crystal	symmetry	system	theory	remark	net spin moment [μB/atom]
rhombohedral FeBi2PbO6	R3	R3 ordered phase, 29% dissimilar pairs	DFT-HSE06	-	0.41
V6NiBi2	P-62m	on the lattice of Ti6NiBi2	DFT-PBEsol	-	0.06
tetragonal FeCu7	I4/mmm	cell parameters taken from FePd7	HSEsol	-	0.45
tetragonal K3OsS4	I4/mmm	-	DFT-r2SCAN	-	0.15
MnWO4	P2/c	-	DFT-PBEsol	-	0.83
tetragonal PrScSb	I4/mmm	-	DFT-HSE06	-	1.28
monoclinic LiCrS2	C2/m	-	LDA (VWN)	-	0.00
orthorhombic Na2NiS2	Ibam	-	rMS-RPBEl	not the ground state	0.38
MnIr3	I4/mmm	spins parallel	DFT-r2SCAN	-	0.77
L12 Fe3Ga	Pm-3m	+2% uniaxial strain along [110], other dimensions held	DFT-HSE06	-	2.01
monoclinic BaMnBi2O8	C2/m	-	PBE0	-	0.25
rhombohedral Y6IrO12	R-3	+1.5% [0001] uniaxial strain	DFT-r2SCAN	-	0.16
Hf4Mn2Fe3Co3	P-1	-	DFT-HSE06	-	1.21
trigonal RbMgCrCl6	P312	moments aligned ferromagnetically	B3LYP	-	0.33
tetragonal MnCu4Hg5	P4/mmm	+2.4% (001) biaxial strain	AM05	-	0.39
HTT La2NiO4	-	+4.5% [001] uniaxial strain	LDA+U	not the ground state	0.29